Calculated properties

Q: What does PBEsol+D3(BJ) give for PbHg₄S₄Se in R3m (remark: doubtful: the gap is so narrow that the bands may be inverted)?
A: The effective mass of electrons is 0.06 m_e.

Q: What does r2SCAN meta-GGA give for Mg₄S₃O₅ in R3 (remark: doubtful)?
A: The effective mass of electrons is 1.32 m_e.